First-principles data

Formula	Symmetry	Case	Method	Remark	Result
Sc2Ru3Co	R-3m, #166	-1% uniaxial strain parallel to [0001]	DFT (PBEsol)	-	energy relative to the unstrained cell 1.213 meV/atom; uniaxial stress, positive in tension -2.460 GPa
SnSi4Ge4C	Cm, #8	+2.25% biaxial strain parallel to (100)	HSE06 hybrid DFT	-	energy relative to the unstrained cell 11.81 meV/atom; mean in-plane stress, positive in tension 4.090 GPa
Co4N	Pm-3m, #221	+0.75% biaxial strain parallel to (001)	SevenNet-l3i5 (machine-learned potential)	-	energy relative to the unstrained cell 0.780 meV/atom; mean in-plane stress, positive in tension 1.621 GPa
Ba3CaSn2O9	P-3m1	-2% biaxial strain in the (10-10) plane	MACE-MPA-0 (machine-learned potential)	-	energy relative to the unstrained cell 6.726 meV/atom; mean in-plane stress, positive in tension -3.457 GPa
Ba3Au2Zn2P4	P-3m1	-3% biaxial strain in the (0001) plane	r2SCAN meta-GGA	doubtful	energy relative to the unstrained cell 18.86 meV/atom
Ni5Cu	P-6m2, #187	-1.5% biaxial strain parallel to (0001)	DFT (PBEsol)	-	energy relative to the unstrained cell 6.325 meV/atom; mean in-plane stress, positive in tension -6.953 GPa
La3TiO4Cl5	Pnma, #62	-3% biaxial strain in (100), no Poisson relaxation	PET-OMat-S (machine-learned potential)	-	energy relative to the unstrained cell 19.99 meV/atom; mean in-plane stress, positive in tension -5.909 GPa
PtLi8	I4/mmm	-3.6% biaxial strain in the (001) plane, other dimensions held	PET-OMAD-S (machine-learned potential)	-	energy relative to the unstrained cell 7.069 meV/atom; mean in-plane stress, positive in tension -1.995 GPa